{"compound": "Si dangling bond (three O back bonds) near the SiO2/Si(001) interface (model 3)", "system": "3.6 Å into the amorphous SiO2 from interface 2, total charge 0, reaction: Si• + H2S → Si-SH + H", "method": "DFT-r2SCAN", "remark": "one path at one site in one model; not checked against measurements", "initial-state energy on the reaction path, measured from the bare neutral dangling bond and isolated H2S [eV]": -0.14, "apparent activation energy relative to the separated neutral dangling bond and gas-phase H2S [eV]": 0.00, "ΔEFS vs. DB⁰ + H2S(g) [eV]": -0.07}